Computed values

With r²SCAN, we obtain for an O atom (bonded to 4 In; 3.46 Å from the defect) at an O vacancy holding one H (charge +1; as H on metal; the missing O was bonded to 4 In; nearest metals In at 1.9 Å, In at 2.3 Å, In at 2.6 Å, In at 2.8 Å and In at 3.3 Å) in indium gallium oxide (amorphous, 3 In per 1 Ga) (remark: not checked against measurements; a learned potential made the glass; without the cell's charged background, about 0.2 eV higher per unit of positive charge; with the core hole its sign may differ) an initial-state O 1s binding-energy shift (relative to its element's mean in the defect-free film) of 0.26 eV and an initial-state O 1s binding-energy shift (relative to the same atom without the defect) of 0.04 eV.

With LAK on r2SCAN geometries, we obtain for an O atom (bonded to 2 In and 2 Zn; 3.17 Å from the defect) at an O vacancy holding one H (charge +1; as H on metal; the missing O was bonded to 1 In and 3 Zn; nearest metals Zn at 1.8 Å, Zn at 2.0 Å, In at 2.4 Å, Zn at 2.5 Å and Zn at 3.0 Å) in indium zinc oxide (amorphous, 1 In per 3 Zn) (remark: such values missed their lab check; a learned potential made the glass) a quadrupole coupling C_Q of ¹⁷O of -2.99 MHz.

Calculations on a wurtzite Al0.67Sc0.33N(0001) capacitor with short-circuited Pt(111) electrodes (8-cation-plane film, zigzag-chain ordered alloy, fcc Pt electrodes strained in-plane to match the film, sharp interfaces, single domain, terminal cation layer at the top interface fully substituted by Hf, P directed away from the top interface) with PBEsol on r2SCAN+rVV10 geometries (remark: not checked against measurements) yield a shift of the top interface's electron barrier from the stoichiometric interface's of 0.58 eV.

With LDA, we obtain for a bilayer of BiTeCl (Te-Bi-Cl from the bottom) on BiTeCl (Cl-Bi-Te from the bottom) sliding from AcB CbA to AcB AcB stacking (sites lettered from the bottom, anions in capitals) (remark: not checked against measurements; the LDA lacks long-range dispersion) an interlayer binding energy (in AcB AcB stacking) of 13.77 meV/Å².

Calculations on inward diffusion of S at the Si-terminated NbSi2(10-12) surface (1.0 S atoms/nm², from its most stable site on the surface to that up to 2.15 Å deep) with BEEF-vdW on rescaled rev-vdW-DF2 geometries (remark: not checked against measurements; a lower route may have been missed; the saddle leads to a state with a displaced host atom) yield an overall barrier (without zero-point energy) of 5.42 eV.

With DD-r2SCAN, we obtain for S on Si's site next to Te on Si's site in diamond cubic Si in Fd-3m (in its lowest form at each charge) a relaxation volume (charge 0) of 10.3 Å³, a slope of the formation energy with tensile biaxial strain in the (001) plane (charge 0) of -81 meV/%, a slope of the formation energy with tensile strain under uniaxial stress along [110] (charge 0, minimum over orientations) of -52 meV/% and a slope of the formation energy with tensile strain under uniaxial stress along [110] (charge 0, maximum over orientations) of -24 meV/%.

Calculations on an O atom (bonded to 1 In and 2 Ga; 2.88 Å from the defect) at an O vacancy holding one H (charge -1; as H on metal; the missing O was bonded to 1 In, 1 Ga and 2 Zn; nearest metals Ga at 2.0 Å, Zn at 2.1 Å, Zn at 2.1 Å, In at 2.5 Å and Ga at 3.3 Å) in amorphous mixed oxide of indium, gallium and zinc in the atomic proportions 3:1:2 with r²SCAN (remark: such values missed their lab check; a learned potential made the glass; it may ionize in a larger cell; metals trap two of the electrons, and in HSE06 such forms are almost never as stable as charge +1) yield a quadrupole coupling C_Q of ¹⁷O of 6.10 MHz and a field-gradient asymmetry η of 0.50.

With r²SCAN, we obtain for an O atom (bonded to 2 In and 1 Ga at 1.84 to 2.10 Å) in indium gallium oxide (amorphous, 2 In per 1 Ga) (pristine structure from quench run 7) (remark: such values missed their lab check; a learned potential made the glass) a quadrupole coupling C_Q of ¹⁷O of 5.50 MHz and a field-gradient asymmetry η of 0.32.

Calculations on an O atom (bonded to 2 In and 2 Ga; 3.05 Å from the defect) at an O vacancy (charge 0; the missing O was bonded to 3 Ga; nearest metals Ga at 1.5 Å, Ga at 1.6 Å, Ga at 2.4 Å, In at 3.4 Å and Ga at 3.4 Å) in indium gallium oxide (amorphous, 1 In per 1 Ga) with r²SCAN (remark: not checked against measurements; a learned potential made the glass; with the core hole its sign may differ) yield an initial-state O 1s binding-energy shift (relative to its element's mean in the defect-free film) of 0.12 eV and an initial-state O 1s binding-energy shift (relative to the same atom without the defect) of -0.07 eV.

With r2SCAN on HSE06 geometries, we obtain for a defect pair of Ga on the Hf site and the O vacancy (Ga_{Hf}–V_{O}) in HfZrO4 in Pc (spin-1/2 center of approximate C1 symmetry in the -2 charge state, on the O site bonded to 2 Hf and 1 Zr (mean bond length 2.11 Å), polar o-phase, Hf and Zr ordered on alternate (001) planes) a net spin on all the Ga atoms of 0.24 electrons, a net spin on all the Hf atoms of 0.14 electrons, a net spin on all the O atoms of 0.31 electrons and a net spin on all the Zr atoms of 0.32 electrons.

Calculations on the gas-phase dissociation BMe2(SiMe3) → BMe2 + SiMe3 with PBE0-D3(BJ)//ωB97X-D3(BJ) (remark: not checked against measurements) yield a bond dissociation energy at 0 K of 3.48 eV.

Calculations on an O atom (bonded to 3 In and 1 Zn; 3.22 Å from the defect) at interstitial H (charge -1; as a hydroxyl; nearest metals In at 2.5 Å, In at 2.6 Å, In at 2.6 Å, Ga at 2.7 Å and Zn at 3.0 Å) in amorphous mixed oxide of indium, gallium and zinc in the atomic proportions 5:1:3 with HSE06 on r2SCAN geometries (remark: such values missed their lab check; a learned potential made the glass; it may ionize in a larger cell; metals trap two of the electrons, and in HSE06 such forms are almost never as stable as charge +1) yield a quadrupole coupling C_Q of ¹⁷O of 1.97 MHz.

With HSE06 on r2SCAN+rVV10 geometries, we obtain for Pca2_1 ZrO2:(Y,Gd) with 3.12% Y and 3.12% Gd on the cation sublattice and 1.56% charge-compensating V_O on the O sublattice (fully relaxed at zero stress, one Zr30YGdO63 special quasirandom structure, uniform switching path that exchanges the polar and spacer layers) (remark: not checked against measurements) a switching barrier of 32.5 meV per formula unit.

With HSE06, we obtain for interstitial H in the SiO2/Si(111) interface region (0.8 Å deep on the Si side of interface 1, 2 Si bonds for q = +1, 1 Si bonds for q = -1, EF = E_VBM(Si), μ from H2 molecules) (remark: one site in one model; its depth differs with its charge; not checked against measurements) a formation energy (charge -1) of 2.42 eV.

Calculations on Li on Al's site in Mo3Al in Pm-3n (rich limits set by the pure elements or spontaneous vacancies, ignoring other compounds) with optB86b-vdW on r2SCAN geometries (remark: not checked against measurements) yield a solution energy (Mo-rich, Li from bulk Li) of 1.06 eV and a solution energy (Al-rich, Li from bulk Li) of 1.97 eV.

Calculations on one impact of a neutral 15 eV Ar atom on clean Si0.5Ge0.5(100) with the p(2×2) buckled-dimer reconstruction (incidence: normal, impact parameters: 0.80 Å (first-layer Ge) and 1.81 Å (Ge, 1.5 Å deep), slab temperature: 0 K, depth origin: topmost host atom, positive downward) with r2SCAN molecular dynamics (remark: one trajectory, not a mean) yield a depth of the projectile (at 51.5 fs) of -0.88 Å, a depth of the projectile (at 64.9 fs) of -0.74 Å, a depth of the projectile (at 91.4 fs) of -0.54 Å, a depth of the projectile (at 123.9 fs) of -0.73 Å, a depth of the projectile (at 174.9 fs) of -2.25 Å and a depth of the projectile (at 204.9 fs) of -3.32 Å.

Calculations on decohesion at a (111) layer of rhenium atoms substituting for rhodium in Rh in Fm-3m (4.0 Re atoms/nm² (1 per 4 primitive surface cells), charge-neutral supercell, cleaved between atomic layers 2.19 Å apart) with r2SCAN+rVV10 on r2SCAN geometries (remark: the same calculation in r2SCAN missed its lab check; r2SCAN probably overstates the clean faces' magnetism) yield a change in the relaxed work of separation per Re atom (its segregation energy from the crystal to the new surface, negative if it embrittles) of 0.52 eV and a relative change in the relaxed work of separation (from the pure crystal's) of 6.3 %.

With rev-vdW-DF2, we obtain for the reaction Hf(HN(CH3)2)(NH2)(Cp)* → Hf(NH2)(Cp)* + HN(CH3)2* on Hf/N-terminated HfN(100) (remark: this method puts whole depositions too far uphill) a reaction energy (each species adsorbed separately) of -0.76 eV.

Calculations on Zn-doped Σ5 (310)[001] symmetric tilt grain boundary in fcc Ir (substitutional solute on the Ir site, 4.28 atoms nm⁻²) with r2SCAN + Landauer transport (remark: this method missed its lab check on pure metals' clean boundaries; the solute changed the boundary's structure; may not be converged) yield a specific resistance added to the clean boundary's of -0.060 fΩ m², a specific resistance of 0.730 fΩ m², a mean electron reflection probability of 59.8 % and a Landauer conductance per area of 0.8203 ×10¹⁵ S/m².

Calculations on Cl on the O site (Cl_{O}) in monoclinic ZrO2 (O site, CN = 3 (Zr), d_avg = 2.09 Å, M = 0 μB (q = +3), 1 μB (q = +2), metastable at q = +2) with r2SCAN + one-dimensional multiphonon theory with HSE06 coupling (remark: it has rearranged away from the named sites; the same atoms are lower as another defect; one charge is never the lowest (negative U); one vibration describes it poorly; one charge would lose its carrier to a band; from an extrapolated curve; near or past the s-wave limit, so it only shows fast capture; such values missed their lab check badly, and real capture can be far faster) yield a direct multiphonon capture cross-section at 300 K (electron capture at charge +3) of 3.1e-14 cm².

With r²SCAN, we obtain for an O atom (bonded to 2 In, 1 Ga and 1 Zn; to 2 In and 1 Ga without the defect; 3.93 Å from the defect) at an O vacancy with two H 2.2 and 4.7 Å away (charge +2; as one H on metal and a hydroxyl; the missing O was bonded to 2 In, 1 Ga and 1 Zn; the metals nearest to the vacant site are Zn at 2.0 Å, Ga at 2.1 Å, In at 2.5 Å, In at 2.9 Å and Ga at 3.2 Å) in amorphous In-Ga-Zn oxide (In:Ga:Zn = 1:2:1) (remark: not checked against measurements; a learned potential made the glass; without the cell's charged background, about 0.2 eV higher per unit of positive charge; with the core hole its sign may differ) an initial-state O 1s binding-energy shift (relative to its element's mean in the defect-free film) of -0.26 eV and an initial-state O 1s binding-energy shift (relative to the same atom without the defect) of 0.02 eV.

Calculations on the reaction Sc(acac)3* → Sc(acac)2* + acac* on Al/Sc-terminated Al3Sc(111) precovered with 4.9 CH3 per nm² (2.03 nm² cell, acac: acetylacetonate) with optB88-vdW//rev-vdW-DF2 (remark: the same calculation in rev-vdW-DF2 missed its lab check on clean surfaces' barriers; DFT didn't follow the whole path) yield an activation barrier from the adsorbed reactant of 0.93 eV and an energy of the transition state relative to the gas-phase reactant of -0.88 eV.

Calculations on an ordered monolayer of the amine C6H7N (R-NH2 → RNH2*, R = phenyl) on clean β-Mo2N-structure W2N(001), tetragonal phase (coverage 3.64 molecules nm⁻², 2 per surface cell) with BEEF-vdW on rev-vdW-DF2 geometries (remark: not checked against measurements; the uncoated surface has a lower, rebuilt form; a ring has leant over, and binds through its carbons) yield a reaction energy per molecule (from the uncoated surface and the gas, negative if favourable) of -1.15 eV.

With r²SCAN, we obtain for the recoil ejection of Br from the surface of initially clean Al(110) surface with Br at a coverage of 4.4 × 10¹⁴ cm⁻² (outermost Br atom with 1 Br-Al bond to the surface, recoil along the outward surface normal, 0.90 nm² cell, 0 K) (remark: this method missed its lab check on differences between elements' cohesive energies) a frozen-atom removal energy (to take neutral Br far away with every atom frozen) of 3.29 eV.

Calculations on Co on Hf's site in HfSiO4 in I41/amd (charge -3, spin 1, about C2v symmetry, nucleus: Si with 4 O at 1.59 to 1.64 Å, 3.77 Å from the atom with the most spin, mean of 2 alike) with HSE06 (remark: the isotropic part lacks core polarization) yield an isotropic ²⁹Si hyperfine coupling a of -0.83 MHz and an axial ²⁹Si hyperfine coupling b (A∥ = a + 2b) of -0.33 MHz.

Calculations on Si_N-doped cubic BN (F-43m) at 3.12% N-site occupancy (2.7×10^21 cm^-3) (neutral dopants in a periodic supercell, lattice constants fixed at the undoped r2SCAN values, 3m site symmetry, without SOC) with TASK on r2SCAN geometries (remark: not checked against measurements; another form is close in energy, and other methods may prefer it) yield a calculated mean energy of the second-lowest minority-spin Si p level in the gap (above the valence band edge) of 3.03 eV, a calculated bottom of the second-lowest minority-spin Si p level in the gap (above the valence band edge) of 2.74 eV, a calculated top of the second-lowest minority-spin Si p level in the gap (above the valence band edge) of 3.27 eV, a filling of the second-lowest minority-spin Si p level in the gap of 0.0 % and a share on Si of the second-lowest minority-spin Si p level in the gap of 27 %.

Calculations on N on O's site next to a vacancy of O in bixbyite In2O3 in Ia-3 (net spin 1 μB at charge +2 and 0 μB at charge +1, in a metastable form at charge +1) with HISS + one-dimensional multiphonon theory with HSE06 coupling (remark: one charge is never the lowest (negative U); the host also self-traps holes; the repulsion is overstated; depends on where the coupling is taken; such values missed their lab check badly, and real capture can be far faster) yield a direct multiphonon capture cross-section at 300 K (hole capture at charge +1) of 1.6e-21 cm².

With LAK on r2SCAN geometries, we obtain for a Ga atom (bonded to 4 O; 3.09 Å from the defect) at an O vacancy holding one H (charge -1; as H on metal; the missing O was bonded to 3 Ga; nearest metals Ga at 1.9 Å, Ga at 2.1 Å, Ga at 2.4 Å, Ga at 2.7 Å and Ga at 3.4 Å) in amorphous In-Ga oxide (In:Ga = 1:2) (remark: such values missed their lab check; a learned potential made the glass; it may ionize in a larger cell; metals trap two of the electrons, and in HSE06 such forms are almost never as stable as charge +1) a quadrupole coupling C_Q of ⁷¹Ga of 21.2 MHz.

With PBE0-D3(BJ)//ωB97X-D3(BJ), we obtain for e⁻ + MoCl5(bis(trimethylsilyl)amide) → MoCl5 + rearranged bis(trimethylsilyl)amide⁺ + 2 e⁻ in the gas phase (hmds: bis(trimethylsilyl)amido) (remark: not checked against measurements) a thermochemical threshold energy at 0 K of 7.01 eV.

With r²SCAN, we obtain for Pd on the C site (Pd_{C}) in ZrC in Fm-3m (remark: not checked against measurements) a solution energy (against bulk Pd and diamond) of 3.45 eV.

With RPBE + harmonic transition-state theory, we obtain for F migration by the interstitial mechanism in Co in P63/mmc (ferromagnetic, under 1 bar each of HF and H2, as if the solution stayed dilute and no compound formed) (remark: not checked against measurements) a log10 of the permeability in atoms/(m s) (100 °C) of -45.9, a log10 of the permeability in atoms/(m s) (400 °C) of -17.5 and a log10 of the permeability in atoms/(m s) (800 °C) of -4.2.

With harmonic transition-state theory on rev-vdW-DF2, we obtain for the reaction CH3OH* → CH3O* + H* on Mo(110) precovered with 5.3 Cl per nm² (1.12 nm² cell) (remark: this method missed its lab check on clean surfaces' barriers; the layer rearranges into a higher form than its reference, and a lower one may exist; any barrier to entering the layer is left out) a log10 of the reaction probability per collision from the gas (300 °C, if the layer doesn't block it) of -1.1.